DFT results

compound & space group & functional & magnetic moment per atom [μ_B/atom] \\
\hline
Lu$_2$Cr$_2$C$_3$ & C2/m & r²SCAN & 0.00 \\